Simulation summary

- MoO3 in Pna21, no. 33: r2SCAN static dielectric constant 48.4; vs observed: MoO3 (Pnma): static permittivity = 18 (298 K, at 1-40 kHz)
- CaTi2O5 in Pbam, no. 55, conduction-band electrons: r2SCAN + spin-orbit coupling Seebeck coefficient at 300 K (doping 1e+18 per cm³) -684 μV/K, Seebeck coefficient at 300 K (doping 1e+19 per cm³) -486 μV/K, Seebeck coefficient at 300 K (doping 1e+20 per cm³) -294 μV/K, Seebeck coefficient at 300 K (doping 1e+21 per cm³) -124 μV/K
- TeS2 in C2, no. 5, temp. 300 K: r2SCAN+rVV10 frequency below which heat is carried in 100 nm grains (50%) 46 cm-1, frequency below which heat is carried in 100 nm grains (90%) 114 cm-1
- GaAl3Sb4 in P-43m: r2SCAN Frohlich coupling (hole) 0.11, Frohlich coupling (electron) 0.063